First-principles data

Cs4NaCr3Br12 (Im-3m) was studied in r²SCAN+U+rVV10, where its plasma frequency equals 1.18 eV, its rms Fermi velocity equals 4.44 ×10⁵ m/s, its resistivity times mean free path equals 164 ×10⁻¹⁶ Ω m² and its spin polarisation of current equals 100 %.
Sr₂RhPd₄Sn₃ (P4̄m2) was studied in r²SCAN, where its plasma frequency equals 4.17 eV, its rms Fermi velocity equals 4.51 ×10⁵ m/s, its resistivity times mean free path equals 13.6 ×10⁻¹⁶ Ω m², its lowest plasma frequency equals 2.84 eV, its highest plasma frequency equals 4.69 eV and its resistivity times mean free path along best axis equals 11.2 ×10⁻¹⁶ Ω m².
La₄RhGe₃ (Pmm2) was studied in r²SCAN, where its plasma frequency equals 2.28 eV, its rms Fermi velocity equals 2.75 ×10⁵ m/s, its resistivity times mean free path equals 28.9 ×10⁻¹⁶ Ω m², its lowest plasma frequency equals 1.41 eV, its highest plasma frequency equals 2.82 eV and its resistivity times mean free path along best axis equals 20.8 ×10⁻¹⁶ Ω m².
SrIn₂Al₂ (I4/mmm) was studied in r²SCAN, where its plasma frequency equals 4.44 eV, its rms Fermi velocity equals 8.83 ×10⁵ m/s, its resistivity times mean free path equals 23.6 ×10⁻¹⁶ Ω m², its lowest plasma frequency equals 2.41 eV, its highest plasma frequency equals 5.17 eV and its resistivity times mean free path along best axis equals 18.0 ×10⁻¹⁶ Ω m².
Zr4Rh (I4/m) was studied in r²SCAN, where its plasma frequency equals 4.22 eV, its rms Fermi velocity equals 3.78 ×10⁵ m/s, its resistivity times mean free path equals 11.1 ×10⁻¹⁶ Ω m², its lowest plasma frequency equals 3.72 eV, its highest plasma frequency equals 5.08 eV and its resistivity times mean free path along best axis equals 7.68 ×10⁻¹⁶ Ω m².
CaAuGe (Imm2) was studied in r²SCAN, where its plasma frequency equals 3.43 eV, its rms Fermi velocity equals 5.89 ×10⁵ m/s, its resistivity times mean free path equals 27.5 ×10⁻¹⁶ Ω m², its lowest plasma frequency equals 3.17 eV, its highest plasma frequency equals 3.63 eV and its resistivity times mean free path along best axis equals 20.6 ×10⁻¹⁶ Ω m².
La3Ir3Si7 (Amm2) was studied in r²SCAN, where its plasma frequency equals 3.43 eV, its rms Fermi velocity equals 4.58 ×10⁵ m/s, its resistivity times mean free path equals 20.6 ×10⁻¹⁶ Ω m², its lowest plasma frequency equals 1.79 eV, its highest plasma frequency equals 4.04 eV and its resistivity times mean free path along best axis equals 14.9 ×10⁻¹⁶ Ω m².
PdPtCuAu (P4mm) was studied in r²SCAN, where its plasma frequency equals 6.04 eV, its rms Fermi velocity equals 6.15 ×10⁵ m/s, its resistivity times mean free path equals 8.85 ×10⁻¹⁶ Ω m², its lowest plasma frequency equals 5.23 eV, its highest plasma frequency equals 6.40 eV and its resistivity times mean free path along best axis equals 7.64 ×10⁻¹⁶ Ω m².
Within r²SCAN, Rh6In2C (P4/mmm) is found to have a plasma frequency of 4.01 eV, a rms Fermi velocity of 3.12 ×10⁵ m/s, a resistivity times mean free path of 10.3 ×10⁻¹⁶ Ω m², a lowest plasma frequency of 3.61 eV, a highest plasma frequency of 4.20 eV and a resistivity times mean free path along best axis of 9.55 ×10⁻¹⁶ Ω m².
Within r²SCAN, ScCuAg₂ (I4̄m2) is found to have a plasma frequency of 4.85 eV, a rms Fermi velocity of 6.16 ×10⁵ m/s, a resistivity times mean free path of 13.7 ×10⁻¹⁶ Ω m², a lowest plasma frequency of 3.63 eV, a highest plasma frequency of 5.35 eV and a resistivity times mean free path along best axis of 11.5 ×10⁻¹⁶ Ω m².
Within r²SCAN+rVV10, La₄CoN (C2/m) is found to have a plasma frequency of 2.23 eV, a rms Fermi velocity of 2.71 ×10⁵ m/s, a resistivity times mean free path of 29.0 ×10⁻¹⁶ Ω m², a lowest plasma frequency of 1.91 eV, a highest plasma frequency of 2.53 eV and a resistivity times mean free path along best axis of 23.3 ×10⁻¹⁶ Ω m².
Within r²SCAN, ScNi₅P₂ (Immm) is found to have a plasma frequency of 3.11 eV, a rms Fermi velocity of 2.67 ×10⁵ m/s, a resistivity times mean free path of 15.7 ×10⁻¹⁶ Ω m², a lowest plasma frequency of 2.84 eV, a highest plasma frequency of 3.27 eV and a resistivity times mean free path along best axis of 14.3 ×10⁻¹⁶ Ω m².
Within r²SCAN, YMgNi₄Sn₂ (R3̄m) is found to have a plasma frequency of 5.06 eV, a rms Fermi velocity of 5.03 ×10⁵ m/s, a resistivity times mean free path of 10.3 ×10⁻¹⁶ Ω m², a lowest plasma frequency of 4.30 eV, a highest plasma frequency of 5.39 eV and a resistivity times mean free path along best axis of 9.04 ×10⁻¹⁶ Ω m².
Ni₃IrGe₂ (Pmc2₁) was studied in r²SCAN, where its plasma frequency equals 2.62 eV, its rms Fermi velocity equals 3.33 ×10⁵ m/s, its resistivity times mean free path equals 25.0 ×10⁻¹⁶ Ω m², its lowest plasma frequency equals 1.72 eV, its highest plasma frequency equals 3.33 eV and its resistivity times mean free path along best axis equals 15.6 ×10⁻¹⁶ Ω m².
Within r²SCAN, Y₁₀NiZn₃ (P6₃/mmc) is found to have a plasma frequency of 1.20 eV, a rms Fermi velocity of 1.62 ×10⁵ m/s, a resistivity times mean free path of 60.3 ×10⁻¹⁶ Ω m², a lowest plasma frequency of 1.18 eV, a highest plasma frequency of 1.23 eV and a resistivity times mean free path along best axis of 55.6 ×10⁻¹⁶ Ω m².
Within r²SCAN, Sr₅AgIn₄ (P4/mmm) is found to have a plasma frequency of 4.86 eV, a rms Fermi velocity of 7.32 ×10⁵ m/s, a resistivity times mean free path of 16.2 ×10⁻¹⁶ Ω m², a lowest plasma frequency of 4.32 eV, a highest plasma frequency of 5.10 eV and a resistivity times mean free path along best axis of 14.5 ×10⁻¹⁶ Ω m².